{"compound": "aqueous [Sc(C3H2O4)2(H2O)2]⁻", "system": "octahedral, singlet, ligand bound by 4 carboxyl O; ligand, in any protonation state: malonate", "method": "ωB97M-V/SMD//B3LYP-D4 with no outer waters", "WBI_min(Sc–O_carboxyl)": 0.46, "max WBI(Sc–O_carboxyl)": 0.51, "minimum Sc–water Wiberg bond order": 0.31, "greatest Sc–Ow Wiberg index among the water ligands": 0.32}